Crystal; Space group; Case; Theory; Remark; Result; measured
cubic silicon tetrafluoride; I-43m; -; r²SCAN; -; "density 2.23 g/cm³; energy above competing phases -3342 meV/atom; cohesive energy 5.02 eV/atom"; density 2.18 g/cm³
Bi2TaO4F3; Cm; -; r2SCAN+D4; -; "density 9.30 g/cm³; energy above competing phases 77 meV/atom"; -
rhombohedral NaAlS2; R-3m; -; evGW0 from PBE; -; least direct gap by evGW0 4.84 eV; -
trigonal ScCu2C2; P-3m1; -; r²SCAN; -; volume 10.8 Å³ per atom; -
orthorhombic uranium digermanide; Cmmm; -; r²SCAN; -; energy given off in reacting with ice 2.74 eV per molecule; -
hexagonal Ca3MnN3H; P6_3/m; -; r²SCAN; -; formation energy -0.96 eV per atom; -
cubic Ba4Fe3ZrO12; Im-3; -; r²SCAN; -; "density 6.37 g/cm³; energy above competing phases 42 meV/atom; cohesive energy 5.65 eV/atom"; -
tetragonal Mg12Ni2Sn3; I4/mmm; -; r²SCAN; -; volume 20.8 Å³ per atom; -
orthorhombic Cs2HfO3; Cmcm; -; r2SCANh; -; "calculated least direct gap 5.37 eV; calculated band gap with spin-orbit coupling 5.34 eV; density 6.36 g/cm³; energy above competing phases -73 meV/atom"; -
triclinic MnReO4; P-1; -; r²SCAN; -; calculated least direct gap 0.61 eV; -
orthorhombic GeSeS; Pmm2; -; r2SCAN+rVV10; -; volume 24.3 Å³ per atom; -
rhombohedral LuSc3O6; R3; -; HSE; -; calculated band gap 6.20 eV; -
orthorhombic BaPdS2; Cmcm; -; HSE; -; calculated least direct gap 1.18 eV; -
α-bismuth triborate; -; -; r²SCAN; -; calculated least direct gap 4.96 eV; -
tetragonal LiCu2AsSe4; I-4; -; r²SCAN; -; magnetic moment 0.00 μB per atom; -
tetragonal Ti4FeP; I422; -; r²SCAN; -; volume 14.8 Å³ per atom; -
tetragonal LaPtSn; I4_1md; -; r²SCAN; -; formation energy -1.08 eV per atom; -
Ta6Ni16Be7; Fm-3m; -; r²SCAN; -; "density 10.81 g/cm³; energy above competing phases -8 meV/atom; cohesive energy 5.52 eV/atom; states at Fermi level 0.60 per eV per atom"; -
antiperovskite Y3TlC; -; -; r²SCAN; -; "density 6.78 g/cm³; energy above competing phases -163 meV/atom; cohesive energy 5.05 eV/atom; states at Fermi level 0.06 per eV per atom"; -
hexagonal GdBeB; P6_3/mmc; -; r²SCAN; -; "shear modulus 71 GPa; Young's modulus 174 GPa"; -
tetragonal SrMnCl4; I4_1/a; element: Mn; PBEsol+U+V (U and V by linear response); -; largest moment of an atom by PBEsol+U+V 4.39 μB; -
monoclinic KCuAu2S2; C2/c; -; r²SCAN; -; volume 25.5 Å³ per atom; -
rhombohedral Ac2SeF4; R-3m; -; r2SCANh; -; volume 18.4 Å³ per atom; -
cubic manganese gallium nitride; Pm-3m; -; r²SCAN; -; "spin polarisation of a current along its best direction 0.0 %; largest altermagnetic splitting 0.00 eV; mean altermagnetic splitting 0.000 eV"; -
orthorhombic Mo2OF4; Cmmm; -; r2SCAN+U; -; "density 4.20 g/cm³; energy above competing phases 229 meV/atom"; -
orthorhombic Ra2MnO4; Fmm2; -; r²SCAN; -; magnetic moment 0.00 μB per atom; -
orthorhombic ReB; Cmcm; -; r²SCAN; -; volume 10.0 Å³ per atom; -
hexagonal La3HfGe2As3; P6_3/mcm; -; r²SCAN; -; "shear modulus 32 GPa; Young's modulus 83 GPa"; -
orthorhombic CsYHgTe3; Cmcm; -; HSEsol; -; "calculated least direct gap 1.68 eV; calculated band gap with spin-orbit coupling 1.42 eV; density 6.12 g/cm³; energy above competing phases -18 meV/atom"; -
CsSiI3; R3m; -; r2SCAN+rVV10; -; "density 4.42 g/cm³; energy above competing phases 120 meV/atom; cohesive energy 2.80 eV/atom"; -
cubic Li2Ni6B; Fm-3m; -; GGA-PBE; -; "largest atomic moment 0.29 μB; magnetisation 0.20 T; size of the spin polarisation at Fermi level 62 %; lead of parallel spins over the best other order 9 meV per magnetic atom"; -
tetragonal Na2AgF6; P4_2/mnm; -; r²SCAN; the magnetic order is undecided; magnetic moment 0.11 μB per atom; -